DFT results

Q: What does hybrid DFT (HSE06) give for MgNa₂Se₄Sn in I-4?
A: The calculated smallest direct gap is 2.709 eV.

Q: What does HSE06+D3(BJ) give for Br₄I₂Na₂Pt in P-1?
A: The mean electron mass is 1.02 m_e.

Q: What does DFT (r2SCAN) give for HgMgSeTe₃Zn₂ in Cm?
A: The volume is 29.8 Å³/atom.

Q: What does GFN1-xTB (tight binding) give for AlAsGaP in R3m?
A: The lowest optical phonon at the zone centre (negative if imaginary) is 59.49 cm⁻¹.